Calculations on an antipolar o-Hf$_{0.5}$Zr$_{0.5}$O$_2$ (211) film (Pbca, freestanding, 5 cation layers thick) (Miller indices referred to a 10.0 × 5.2 × 5.1 Å cell, alternating Hf and Zr planes, 3 HF adsorbed per 90 Å² cell on each surface) with r2SCAN+rVV10 (remark: not checked against measurements; sensitive to the arrangement of H) yield a spacing between cation layers 1 and 2 (counted from the face with the higher vacuum level) of 2.959 Å, a spacing between cation layers 2 and 3 (counted from the face with the higher vacuum level) of 2.948 Å, a spacing between cation layers 3 and 4 (counted from the face with the higher vacuum level) of 2.945 Å and a spacing between cation layers 4 and 5 (counted from the face with the higher vacuum level) of 2.951 Å.